First-principles data

Ni8MnY3 (R3m, #160) was studied in r²SCAN + SOC, where its μ_orb of Mn (spins ∥ c) equals 0.010 μB and its orbital magnetic moment of manganese with spins along the a axis equals 0.011 μB.